Computed values

An iron atom occupying an aluminum lattice site in alpha-alumina (R-3c) (charge -2, spin 3/2, about C3 symmetry, nucleus: Al with 6 O at 1.77 to 2.03 Å, 3.1 Å from the atom with the most spin, mean of 3 alike) was studied in DFT-HSE06 (remark: the isotropic part lacks core polarization), where its smallest-magnitude principal value of the ²⁷Al hyperfine tensor equals 0.01 MHz, its aluminum-27 A-tensor principal value ranked second by magnitude equals -0.03 MHz and its largest-magnitude principal component of A(²⁷Al) equals 2.02 MHz.

A germanium atom occupying an aluminum lattice site in AlN (aluminum nitride) (charge 0, spin 1/2, about Cs symmetry, nucleus: Al with 4 N at 1.89 to 1.90 Å, 5.2 Å from the atom with the most spin) was studied in DFT-HSE06 (remark: this charge is never the stable one; rough, as it's sensitive to the k-mesh; the isotropic part lacks core polarization), where its smallest-magnitude principal value of the ²⁷Al hyperfine tensor equals 8.33 MHz, its aluminum-27 A-tensor principal value ranked second by magnitude equals 8.61 MHz and its largest-magnitude principal component of A(²⁷Al) equals 9.24 MHz.

The complex formed by oxygen at an interstitial site and substitutional aluminum in Si (silicon) (charge 0, spin 1/2, about Cs symmetry, nucleus: Al with 1 O at 1.69 Å and 3 Si at 2.39 to 2.55 Å, part of the defect, 2.55 Å from the atom with the most spin) was studied in DFT-HSE06 (remark: this charge is never the stable one; probably depends on the cell's size; sensitive to the k-mesh; the isotropic part lacks core polarization), where its smallest-magnitude principal value of the ²⁷Al hyperfine tensor equals 20.3 MHz, its aluminum-27 A-tensor principal value ranked second by magnitude equals -32.1 MHz and its largest-magnitude principal component of A(²⁷Al) equals -33.1 MHz.